DFT results

InGa3P2As2 (R3m) by HSE → calculated largest energy gap near the Fermi level 1.036 eV, calculated HOMO-LUMO energy gap ΔE<sub>HL</sub> 1.036 eV
InYSe<sub>3</sub> (P2<sub>1</sub>/m) by HSE → calculated VBM–CBM gap 2.25 eV
Al<sub>5</sub>Fe<sub>2</sub>Ti (I4/mmm), (100) face, 3.9 Å slab by HSE (remark: doubtful: it includes the strain energy of another functional's geometry) → γ<sub>surf</sub> 1.67 J/m²
Sb2SeTe2 (P-1), sheet, 2 layers by r2SCAN+D3(BJ) → valence band maximum below the vacuum level 5.00 eV